DFT results

1. RuAg7 (space group I4/mmm): DFT (r2SCAN) average DOS within approximately ±0.4 eV of the Fermi level 0.454 states/eV per atom, arithmetic mean of the Voigt and Reuss shear moduli 32.62 GPa, Hill Young's modulus EH 89.05 GPa, frequency of the highest optical mode at Γ in the computed cell 179.6 1/cm, maximum site-projected spin moment 1.711 Bohr magnetons, Poisson's ratio (Voigt–Reuss–Hill average) 0.365
2. SrCaNi8Sn4 (space group I422), +1.6% biaxial strain parallel to (110): DFT (PBEsol) average DOS within approximately ±0.4 eV of the Fermi level 0.721 states/eV per atom, elastic strain energy 3.242 meV atom⁻¹, ⟨σ∥⟩ (tension positive) 2.046 GPa
3. Pt2Ag (space group Cmmm): DFT (LDA) average DOS within approximately ±0.4 eV of the Fermi level 0.998 states/eV per atom
4. TaNb5N6 (space group R3): DFT (r2SCAN) average DOS within approximately ±0.4 eV of the Fermi level 0.297 states/eV per atom